Simulation summary

near-interface N dangling bond with mixed back bonds (two Al, one Ga) for SiO₂ on polar-oriented Al₀.₂₅Ga₀.₇₅N, 0.8 Å into the Al0.25Ga0.75N from interface 2, the N face, (000-1), of Al0.25Ga0.75N against SiO2, total charge 0, reaction: N• + H2 → N-H + H by r2SCAN+rVV10 (remark: one path at one site in one model; not checked against measurements) → energy of the initial state with respect to the neutral dangling bond plus free H₂ 0.49 eV, energy of the transition state with respect to the neutral dangling bond plus free H₂ 0.54 eV, FS energy referenced to the separated reactants, neutral dangling bond and gas-phase H₂ -0.02 eV, total-energy change from separated reactants to separated products -0.14 eV